[r2SCAN] 4H-silicon carbide, P–vacancy defect pair (P_Si–V_C), 4H polytype, charge +1, on the C site with 4 Si at 1.88 to 1.90 Å and the Si site with 4 C at 1.89 to 1.90 Å, atom: P with 3 C at 1.86 Å, part of the defect (remark: the vacancy's electrons may be shared out unevenly): P Bader charge q (ground state) = 1.24 e
[r2SCAN] zinc-blende GaP [F-43m], vacancy of Ga, charge -3, atom: P with 3 Ga at 2.31 to 2.32 Å, 2.1 Å from the defect: P Bader charge q (ground state) = -0.67 e, change in P Bader charge relative to the perfect crystal = 0.13 e
[r2SCAN] indium phosphide, In-site vacancy (V_In), charge -3, atom: P with 3 In at 2.53 Å, 2.2 Å from the defect: P Bader charge q (ground state) = -0.65 e, change in P Bader charge relative to the perfect crystal = 0.17 e
[r2SCAN] cubic copper [Fm3̄m], interstitial P atom (Pᵢ), preferred site, P with 6 neighboring Cu, host Cu displaced from regular lattice positions: net Bader charge of phosphorus = -0.38 e, phosphorus atomic volume V from Bader partitioning = 12.8 Å^3